First-principles data

formula; case; theory; remark; result
otherwise H-terminated Si(001)-(2×1); reaction Si2H6(g) → SiH3* + SiH3* (dissociative adsorption) at neighbouring atoms of two dimers in one row (bare Si and bare Si), cell cross-section 2.36 nm² parallel to the surface; transition-state theory on HSE06-D3(BJ)//r2SCAN+rVV10; r2SCAN+rVV10 missed its lab check on barriers; "log10 of the gas-surface reaction rate in s⁻¹ per free site at a reactant gas pressure of 1 Torr and 400 °C 3.6; log10 of the gas-surface reaction rate in s⁻¹ per free site at a reactant gas pressure of 1 Torr and 600 °C 3.3; log10 of the gas-surface reaction rate in s⁻¹ per free site at a reactant gas pressure of 1 Torr and 800 °C 3.1; log10 of the gas-surface reaction rate in s⁻¹ per free site at a reactant gas pressure of 1 Torr and 1000 °C 3.0; log10(k/s⁻¹) from the adsorbed state at 400 °C 9.5; log10(k/s⁻¹) from the adsorbed state at 600 °C 10.0"
hydroxylated α-cristobalite SiO2(101) with 4.9 single silanols per nm²; "reaction O-SiMe3* + N2O → O-SiMe2(OMe)* + N2 (oxidant's insertion; following O-H* + SiMe3(NMe2) → O-SiMe3* + HNMe2; the grafted Si is bonded to one O of the surface), cell cross-section 1.63 nm² parallel to the surface"; transition-state theory on HSE06-D3(BJ)//r2SCAN+rVV10; not checked against measurements; "log10 of the gas-surface reaction rate in s⁻¹ per free site at a reactant gas pressure of 1 Torr and 100 °C -33.7; log10 of the gas-surface reaction rate in s⁻¹ per free site at a reactant gas pressure of 1 Torr and 200 °C -26.1; log10 of the gas-surface reaction rate in s⁻¹ per free site at a reactant gas pressure of 1 Torr and 300 °C -21.2; log10 of the gas-surface reaction rate in s⁻¹ per free site at a reactant gas pressure of 1 Torr and 400 °C -17.7; log10(k/s⁻¹) from the adsorbed state at 100 °C -27.0; log10(k/s⁻¹) from the adsorbed state at 200 °C -18.8"
Cl/Si(001)-(2×1); "reaction Si2H6(g) + Cl* → SiH3* + SiH3Cl(g) (exchange with a surface group; the two bonds swap partners) at a surface Ge atom next to Si, cell cross-section 2.36 nm² parallel to the surface"; transition-state theory on ωB97M-V//r2SCAN+rVV10; not checked against measurements; "log10 of the gas-surface reaction rate in s⁻¹ per free site at a reactant gas pressure of 1 Torr and 400 °C -13.5; log10 of the gas-surface reaction rate in s⁻¹ per free site at a reactant gas pressure of 1 Torr and 600 °C -10.0; log10 of the gas-surface reaction rate in s⁻¹ per free site at a reactant gas pressure of 1 Torr and 800 °C -7.8; log10 of the gas-surface reaction rate in s⁻¹ per free site at a reactant gas pressure of 1 Torr and 1000 °C -6.3; log10(k/s⁻¹) from the adsorbed state at 400 °C -5.5; log10(k/s⁻¹) from the adsorbed state at 600 °C -1.8"